DFT results

PET-OMat-S (machine-learned potential) predicts that Ga2Cu3Pt2 (R3m) has a V/N of 14.2 Å³/atom.
PET-OMat-S (machine-learned potential) predicts that InLuSr2Te4 (Imma) (C2/m order with 46% unlike pairs) has a V/N of 35.2 Å³/atom.